CsCl-type LaCd
functional: GGA-PBEsol
elastic stiffness constant C44: 36.04 GPa
VRH Poisson's ratio: 0.338
longitudinal sound velocity vl (polycrystalline): 3.198 km s⁻¹
isotropic aggregate VS: 1.584 km s⁻¹
Debye temperature from elastic constants: 172.6 K